r2SCAN on r2SCAN+rVV10 geometries run on hydrogenated amorphous silicon carbonitride (SiCN:H) with 39% H (modelled as Si36N22C28H54), reaction Si-CH3 + H2O → Si-OH + CH4 of one molecule with one Si-CH3 bond, at one 1.87 Å bond picked as typical, with the attacked Si bonded to 1 H and 3 C, and the leaving C to 3 H and 1 Si at angles of 105°, 113° and 114° to the bond (remark: not checked against measurements; the glass is a bond-switching model) finished: energy of the molecular precursor state relative to the gas-phase molecule plus the empty glass = -0.28 eV